Relaxed structures from a DFT study of these cases:
- bulk wurtzite Al0.67Sc0.33N; ordered alloy with zigzag chains of the rarer cation, stress-free
- bulk hcp Ru; stress-free
- a shorted capacitor of wurtzite Al0.67Sc0.33N (0001) between Ru(0001) electrodes; 8 cation planes thick, ordered alloy with zigzag chains of the rarer cation, hcp Ru strained to fit the film, abrupt single-domain model

They can include metastable forms, forms that only their symmetry keeps from distorting, and reference structures, such as a clean host or a free molecule. Many lattices were held, and may come from another functional. Learned potentials proposed many of the starting structures, and made any amorphous part.

A periodic stack of film and electrode (48 Al, 75 N, 78 Ru and 24 Sc atoms), relaxed in r2SCAN+rVV10 with its third lattice vector free:
225
Lattice="0 9.8101 0 -8.4546 4.9051 0 0.0115 -3.7958 33.3153" pbc="T T T"
Al -8.426 11.455 0.025
Al -5.666 13.063 0.009
N -2.693 1.841 1.793
N -5.516 6.682 1.774
N -8.315 7.932 1.797
N -2.763 8.012 1.821
N -5.542 3.132 1.887
N -8.37 11.576 1.905
N -2.932 4.92 2.037
N -0.199 -0.03 2.068
N -5.789 9.796 2.073
Sc -6.545 4.906 2.331
Sc -0.833 4.856 2.342
Sc -3.682 9.837 2.31
Al -0.95 1.663 2.468
Al -3.756 3.249 2.453
Al -3.769 6.575 2.46
Al -6.561 8.096 2.453
Al -0.985 8.095 2.469
Al -6.586 11.491 2.478
N -1.028 1.777 4.334
N -3.831 3.124 4.329
N -3.859 6.678 4.329
N -6.663 7.993 4.32
N -1.048 7.999 4.342
N -6.655 11.582 4.351
N -6.44 4.894 4.493
N -0.773 4.879 4.498
N -3.599 9.811 4.479
Sc -0.074 -0.023 4.834
Sc -2.861 4.903 4.839
Sc -5.689 9.79 4.816
Al -2.805 1.674 4.939
Al -5.618 3.225 4.929
Al -5.63 6.558 4.944
Al -8.433 8.112 4.946
Al -2.821 8.126 4.937
Al -8.44 11.469 4.931
N -2.732 1.77 6.815
N -5.548 3.122 6.811
N -5.553 6.664 6.819
N -8.362 8.016 6.82
N -2.743 8.025 6.815
N -8.372 11.574 6.813
N -0.148 -0.014 6.992
N -2.954 4.898 6.991
N -5.776 9.795 6.977
Sc -0.873 4.891 7.35
Sc -3.7 9.803 7.349
Al -0.951 1.666 7.417
Al -3.768 3.221 7.413
Sc -6.52 4.89 7.351
Al -3.771 6.571 7.419
Al -6.581 8.12 7.419
Al -0.957 8.117 7.413
Al -6.584 11.475 7.403
N -1.026 1.768 9.294
N -3.844 3.117 9.288
N -3.847 6.67 9.296
N -6.658 8.023 9.297
N -1.028 8.017 9.292
N -6.658 11.571 9.282
N -6.438 4.892 9.516
N -0.801 4.893 9.509
N -3.617 9.798 9.506
Sc -0.079 -0.012 9.839
Sc -2.895 4.892 9.844
Al -2.805 1.678 9.901
Al -5.62 3.199 9.9
Al -5.621 6.583 9.913
Al -8.437 8.111 9.905
Al -2.804 8.108 9.905
Sc -5.707 9.799 9.853
Al -8.433 11.485 9.898
N -2.725 1.784 11.772
N -5.535 3.087 11.773
N -5.538 6.688 11.792
N -8.354 8.01 11.779
N -2.716 8.002 11.781
N -8.344 11.589 11.772
N -0.153 -0.006 11.999
N -2.978 4.891 12.006
N -5.774 9.792 12.016
Sc -6.489 4.881 12.263
Sc -0.863 4.898 12.271
Sc -3.662 9.799 12.29
Al -0.961 1.688 12.399
Al -3.775 3.198 12.415
Al -3.768 6.585 12.419
Al -6.592 8.108 12.42
Al -0.943 8.102 12.398
Al -6.582 11.483 12.417
N -1.05 1.8 14.274
N -3.855 3.09 14.298
N -3.839 6.697 14.306
N -6.678 7.999 14.308
N -1.004 7.994 14.271
N -6.655 11.579 14.297
N -6.401 4.867 14.382
N -0.785 4.894 14.387
N -3.567 9.801 14.424
Sc -0.043 0.004 14.691
Sc -2.864 4.884 14.74
Sc -5.656 9.794 14.741
Al -2.811 1.659 14.918
Al -5.627 3.218 14.914
Al -0.019 3.238 14.882
Al -5.636 6.527 14.869
Al -2.766 8.143 14.893
Al -8.439 11.444 14.889
N -5.6 6.604 16.745
N -0.169 0.046 16.774
N -2.77 1.77 16.839
N -5.577 3.116 16.831
N -8.432 8.062 16.777
N -2.67 8.054 16.78
N -8.38 11.503 16.774
N -2.987 4.908 16.871
N -5.749 9.777 16.865
Al -3.78 6.587 17.235
Al -6.6 8.121 17.209
Al -0.828 8.166 17.34
Al -0.955 1.652 17.354
Al -3.781 3.269 17.435
Sc -6.627 4.847 17.445
Sc -0.964 4.9 17.444
Sc -3.702 9.777 17.443
Al -6.584 11.412 17.384
N -7.936 3.378 18.921
N -3.968 7.067 19.075
N -6.711 7.926 19.092
Ru -6.85 2.154 20.108
Ru -5.594 6.66 20.142
Ru -8.3 7.428 20.116
Ru -6.211 9.489 20.146
Ru -1.695 0.714 20.165
Ru -4.277 1.418 20.184
Ru -2.329 3.334 20.155
Ru -4.877 4.022 20.197
Ru -7.513 4.844 20.2
Ru -0.424 5.216 20.242
Ru -2.885 5.891 20.187
Ru -1.001 7.859 20.175
Ru -3.553 8.663 20.171
Ru -0.157 1.069 22.239
Ru -6.005 5.196 22.245
Ru -4.702 9.722 22.233
Ru -7.293 10.498 22.239
Ru -2.1 -0.836 22.255
Ru -2.756 1.804 22.25
Ru -5.375 2.566 22.251
Ru -0.797 3.679 22.256
Ru -3.404 4.434 22.251
Ru -1.454 6.343 22.27
Ru -4.064 7.083 22.303
Ru -6.655 7.839 22.278
Ru -7.966 3.319 22.356
Ru -1.025 -1.961 24.417
Ru -1.674 0.676 24.381
Ru -4.279 1.434 24.355
Ru -6.878 2.184 24.383
Ru -2.322 3.323 24.359
Ru -4.925 4.079 24.414
Ru -7.526 4.842 24.4
Ru -0.369 5.21 24.415
Ru -2.97 5.963 24.373
Ru -5.585 6.714 24.376
Ru -8.17 7.477 24.371
Ru -3.616 8.611 24.381
Ru -6.229 9.357 24.383
Ru -2.124 -0.821 26.516
Ru -4.717 -0.088 26.517
Ru -0.169 1.071 26.524
Ru -2.751 1.804 26.521
Ru -5.365 2.547 26.512
Ru -0.799 3.69 26.536
Ru -3.397 4.449 26.509
Ru -6.036 5.219 26.515
Ru -1.448 6.322 26.519
Ru -4.065 7.081 26.537
Ru -7.302 10.476 26.53
Ru -7.959 3.327 26.551
Ru -6.667 7.847 26.559
Ru -1.015 -1.954 28.62
Ru -4.277 1.405 28.607
Ru -2.295 3.347 28.617
Ru -4.931 4.089 28.584
Ru -2.963 5.971 28.632
Ru -1.678 0.684 28.669
Ru -6.894 2.193 28.651
Ru -7.567 4.848 28.669
Ru -0.341 5.218 28.694
Ru -5.584 6.72 28.663
Ru -8.176 7.472 28.694
Ru -3.628 8.587 28.654
Ru -6.213 9.349 28.683
Ru -2.825 1.927 30.614
Ru -5.296 2.571 30.569
Ru -3.441 4.436 30.595
Ru -6.069 5.096 30.642
Ru -1.427 6.414 30.649
Ru -2.098 -0.885 30.673
Ru -4.593 -0.143 30.704
Ru -0.83 3.775 30.729
Ru -4.024 6.99 30.737
Ru -7.162 0.719 30.769
Ru -0.281 1.093 30.791
Ru -7.96 3.35 30.801
Ru -6.657 7.837 30.759
N -3.857 2.896 32.427
N -1.059 -2.001 32.465
N -6.666 4.165 32.52
N -3.881 -0.588 32.701
N -1.056 4.135 32.766
N -6.645 7.8 32.82
N -6.543 1.075 32.991
N -0.687 1.075 33.004
N -3.631 6.06 32.987
Al -2.839 -2.074 33.24
Sc -2.796 1.116 33.183
Al -5.65 2.723 33.231
Sc -5.714 6.021 33.209
Sc -0.148 5.966 33.216
Al -8.416 4.312 33.26
Al -2.835 4.343 33.266

A periodic stack of film and electrode (48 Al, 75 N, 78 Ru and 24 Sc atoms), relaxed in r2SCAN+rVV10 with its third lattice vector free:
225
Lattice="0 9.8101 0 -8.4546 4.9051 0 -1.687 2.9273 33.2385" pbc="T T T"
N -6.526 5.043 0.045
N -5.571 6.952 1.775
N -8.429 8.149 1.84
N -2.756 8.089 1.799
N -8.4 11.785 1.82
N -2.783 1.97 1.851
N -5.591 12.998 1.856
N -3.07 5.038 1.957
N -5.881 9.958 2.076
N -0.251 9.965 2.105
Sc -6.558 5.065 2.21
Sc -3.752 9.932 2.224
Sc -0.968 5.07 2.299
Al -3.837 6.724 2.43
Al -1.039 1.831 2.486
Al -3.842 3.364 2.461
Al -6.653 8.285 2.471
Al -1.022 8.275 2.463
Al -6.65 11.63 2.489
N -1.096 1.943 4.349
N -3.908 3.278 4.337
N -3.914 6.82 4.31
N -1.098 8.149 4.331
N -6.734 8.162 4.336
N -6.735 11.735 4.354
N -6.487 5.051 4.516
N -0.864 5.05 4.456
N -3.66 9.948 4.481
Sc -2.947 5.05 4.843
Sc -5.742 9.949 4.79
Sc -8.569 14.856 4.767
Al -5.691 6.717 4.919
Al -8.511 8.286 4.923
Al -2.875 8.272 4.91
Al -8.513 11.622 4.928
Al -2.877 11.627 4.915
Al -5.694 13.191 4.92
N -5.612 6.833 6.801
N -8.438 8.186 6.803
N -2.8 8.165 6.794
N -8.441 11.72 6.807
N -2.802 11.733 6.8
N -5.617 13.078 6.805
N -3.027 5.047 7.001
N -5.84 9.953 6.979
N -8.67 14.856 6.975
Sc -0.944 5.047 7.337
Sc -6.586 5.05 7.279
Sc -3.759 9.95 7.294
Al -1.018 1.82 7.378
Al -3.84 3.364 7.395
Al -3.838 6.729 7.397
Al -6.652 8.28 7.383
Al -1.02 8.274 7.382
Al -6.653 11.627 7.382
N -1.093 1.922 9.266
N -3.913 3.266 9.277
N -3.914 6.829 9.277
N -6.732 8.177 9.267
N -1.096 8.172 9.268
N -6.733 11.73 9.267
N -6.501 5.049 9.473
N -0.87 5.046 9.497
N -3.684 9.953 9.469
Sc -2.963 5.048 9.791
Sc -5.772 9.953 9.779
Sc -8.589 14.857 9.773
Al -5.695 6.735 9.862
Al -8.506 8.264 9.868
Al -2.874 8.273 9.863
Al -8.508 11.639 9.866
Al -2.87 11.632 9.861
Al -5.695 13.174 9.859
N -5.616 6.841 11.743
N -8.426 8.164 11.748
N -2.797 8.174 11.741
N -8.431 11.738 11.744
N -2.792 11.733 11.741
N -5.616 13.069 11.74
N -3.035 5.049 11.977
N -5.854 9.953 11.967
N -8.662 14.858 11.967
Sc -0.926 5.044 12.238
Sc -6.558 5.051 12.235
Al -1.022 1.832 12.349
Al -3.844 3.349 12.341
Al -3.846 6.747 12.346
Al -1.025 8.263 12.343
Sc -3.756 9.954 12.25
Al -6.658 8.268 12.362
Al -6.661 11.641 12.35
N -1.102 1.943 14.232
N -3.927 3.239 14.217
N -3.928 6.858 14.224
N -1.11 8.15 14.22
N -6.745 11.749 14.232
N -6.738 8.165 14.252
N -0.843 5.036 14.424
N -6.465 5.059 14.416
N -3.682 9.957 14.423
Sc -2.959 5.047 14.633
Sc -8.578 14.852 14.646
Sc -5.777 9.964 14.713
Al -5.684 6.736 14.847
Al -2.877 8.28 14.834
Al -8.52 11.628 14.833
Al -2.875 11.633 14.834
Al -5.691 13.18 14.827
Al -8.51 8.267 14.853
N -3.07 5.045 16.738
N -2.81 8.185 16.719
N -8.462 11.724 16.724
N -2.8 11.746 16.726
N -5.626 13.067 16.719
N -8.665 14.853 16.741
N -5.61 6.853 16.762
N -8.438 8.158 16.779
N -5.89 9.968 16.883
Sc -6.612 5.043 17.221
Sc -1.026 5.041 17.212
Al -1.004 1.757 17.313
Al -3.832 3.409 17.311
Al -3.809 6.697 17.308
Al -6.649 8.306 17.349
Al -1.013 8.313 17.296
Sc -3.796 9.973 17.257
Al -6.683 11.627 17.336
Ru -8.156 8.064 19.747
Ru -6.144 9.983 19.705
Ru -2.301 3.904 19.846
Ru -4.843 4.662 19.844
Ru -5.505 7.28 19.763
Ru -4.217 11.896 19.844
Ru -6.822 12.62 19.839
Ru -2.904 6.567 19.855
Ru -3.53 9.198 19.889
Ru -8.789 10.753 19.85
Ru -1.624 11.077 19.865
Ru -9.435 13.362 19.901
Ru -7.498 15.225 19.866
Ru -6.611 8.449 21.818
Ru -3.348 5.058 21.901
Ru -5.968 5.817 21.882
Ru -8.568 6.583 21.914
Ru -4.013 7.68 21.918
Ru -9.193 9.214 21.873
Ru -4.662 10.316 21.885
Ru -7.234 11.09 21.889
Ru -2.707 12.22 21.91
Ru -5.307 12.974 21.907
Ru -1.394 6.95 21.953
Ru -2.054 9.577 21.973
Ru -7.904 13.736 21.959
Ru -2.264 3.935 24.016
Ru -4.867 4.69 24.011
Ru -2.926 6.573 24.018
Ru -5.534 7.337 24.006
Ru -8.12 8.09 24.01
Ru -3.574 9.207 24.029
Ru -6.176 9.952 24.002
Ru -8.762 10.716 24.006
Ru -1.616 11.112 24.028
Ru -4.215 11.853 24.013
Ru -6.817 12.601 24.014
Ru -9.429 13.371 24.043
Ru -7.473 15.263 24.017
Ru -5.94 5.808 26.15
Ru -1.413 6.942 26.147
Ru -4.664 10.357 26.139
Ru -7.236 11.092 26.137
Ru -3.361 5.04 26.178
Ru -8.541 6.567 26.188
Ru -4.008 7.681 26.185
Ru -6.608 8.45 26.174
Ru -9.212 9.196 26.159
Ru -2.048 9.592 26.184
Ru -2.719 12.231 26.197
Ru -5.29 12.994 26.168
Ru -7.901 13.744 26.153
Ru -3.586 9.248 28.246
Ru -8.753 10.733 28.193
Ru -2.285 3.913 28.333
Ru -2.894 6.521 28.28
Ru -5.553 7.295 28.282
Ru -8.126 8.072 28.323
Ru -6.167 9.96 28.283
Ru -1.598 11.125 28.273
Ru -4.235 11.844 28.325
Ru -6.817 12.611 28.262
Ru -9.449 13.352 28.284
Ru -7.434 15.257 28.279
Ru -4.863 4.698 28.363
Ru -3.962 7.701 30.23
Ru -9.175 9.39 30.327
Ru -2.123 9.521 30.322
Ru -7.313 11.007 30.29
Ru -8.026 13.892 30.32
Ru -6.554 8.492 30.354
Ru -4.756 10.271 30.373
Ru -9.837 11.854 30.404
Ru -5.175 13.007 30.428
Ru -8.388 16.308 30.427
Ru -3.289 5.029 30.451
Ru -5.88 5.903 30.454
Ru -2.849 12.031 30.457
N -9.636 7.753 31.114
N -6.876 12.639 31.163
N -2.592 8.027 31.656
N -5.662 9.725 32.371
N -8.583 10.993 32.386
N -8.464 14.708 32.414
N -2.923 4.934 32.522
N -5.707 6.14 32.525
N -2.85 11.098 32.501
Sc -4.717 7.927 32.999
N -2.49 8.011 33.044
Sc -1.864 3.119 33.126
Al -7.439 9.638 33.143
Sc -7.519 12.863 33.107
N -5.363 12.866 33.116
Al -4.639 4.75 33.215
Al -1.781 6.205 33.233
Al -7.43 6.294 33.227
Al -1.719 9.785 33.206
Al -4.603 11.177 33.165
